{"formula": "Ag₂GaBSe₄", "sg": "I4̄", "xc": "PBEsol+D3", "enthalpy of formation [eV atom⁻¹]": -0.24}